First-principles data

Sc$_2$TiAl intermetallic (#225); r²SCAN; formation energy -0.23 eV per atom
SrC3 (C2/m); r2SCAN+rVV10; formation energy -0.13 eV per atom
orthorhombic LaO$_3$V; HSE06; formation energy -3.25 eV per atom
LiV$_2$Co$_2$Pd$_7$ intermetallic (#123); PBEsol; formation energy -0.22 eV per atom
TiV4W3 (P-4m2); LDA; formation energy -0.03 eV per atom
MnBe$_2$ intermetallic (#227); r²SCAN; formation energy -0.24 eV per atom
Au$_4$FP$_2$Y (#6); r2SCAN+rVV10; formation energy -0.98 eV per atom
nickel aluminum oxide Ni$_2$AlO$_4$ (#227); r²SCAN; formation energy -1.86 eV per atom
calcium beryllium oxide CaBeO$_2$ (#122); r²SCAN; formation energy -2.91 eV per atom
strontium lanthanum aluminum oxide Sr$_2$LaAlO$_5$ (#14); r²SCAN; formation energy -3.32 eV per atom
scandium zirconium nitride ScZrN (#8); r²SCAN; formation energy -1.44 eV per atom
nickel niobium silicide Ni$_2$NbSi (#8); r²SCAN; formation energy -0.55 eV per atom